Calculations on the (100) surface of Hf2TiGa2 [P4/mbm] (10.4 Å film) with HSE06 yield a WF of 4.00 eV.
Calculations on Mo2 Se3 Te3 W1 [No. 8] with r2SCAN+rVV10 (remark: doubtful) yield a me* of 0.52 m_e.
With r2SCAN-L, we obtain for Ag1 Au1 Mg2 [No. 123] a DOS within ~0.4 eV of EF of 0.285 states/eV per atom.
Calculations on the (112̄0) facet of Cu2 P2 U1 [No. 164] (film 7.7 angstroms in thickness) with PBEsol (remark: doubtful) yield a DOS within ~0.2 eV of EF of 0.982 states/eV per atom and a largest local spin magnetic moment μ_spin of 1.989 Bohr magnetons.
With optB86b-vdW, we obtain for carbon incorporated on the nitrogen sublattice (C_N) (site 5 of 7) in Hf3 N7 Ti1 Zr3 [No. 107] (14.3% C doping) a DOS within ~0.4 eV of EF of 0.333 states/eV per atom.
Calculations on a lanthanum substitutional (La_Ti) (14-fold site) in omega-phase titanium (2.78% La doping) with r2SCAN yield a DOS within ~0.4 eV of EF of 1.109 states/eV per atom.
With PBEsol, we obtain for Fe4 Mn1 Ni5 [No. 83] a net magnetization of 1.51 Bohr magnetons per atom.
With PBEsol, we obtain for the (112̄0) facet of Cd1 Se4 Te1 Zn4 [No. 160] (film 6.1 angstroms in thickness) an ionization potential (IP) of 5.56 eV.
Calculations on neutral antisite niobium on the platinum sublattice (Nb_Pt) (next to 2 Nb and 10 Pt) in Nb1 Pt7 [No. 12] (supercell size: 32 atoms, chemical potential limit: Pt-rich) with BEEF-vdW (remark: doubtful: it includes the strain energy of another functional's geometry) yield an E_f of 1.77 eV.
Calculations on a neutral Sc vacancy (site 3 of 4) in Y3Sc4InN8 [R3m] (48-atom cell) with HSE06 (remark: doubtful: the moment doesn't fit the electron count, so bands are partly filled on this k-mesh) yield a calculated largest gap near EF of 1.044 eV, a calculated E_LUMO − E_HOMO of 0.000 eV, a total spin moment per cell of 2.5 Bohr magnetons and a largest local spin magnetic moment μ_spin of 0.480 Bohr magnetons.
With r2SCAN, we obtain for Cu3 Ni2 Pt1 [No. 8] a DOS within ~0.4 eV of EF of 1.071 states/eV per atom.
With r2SCAN+D3(BJ), we obtain for carbon incorporated on the nitrogen sublattice (C_N) (site 6 of 6) in Ba1 N3 W1 [No. 1] (8.33% C doping) a total spin moment per cell of 1 Bohr magnetons and a largest local spin magnetic moment μ_spin of 0.136 Bohr magnetons.